* In(SO4)(OH) (space group Cc): r2SCAN atomic volume 12.2 Å3/atom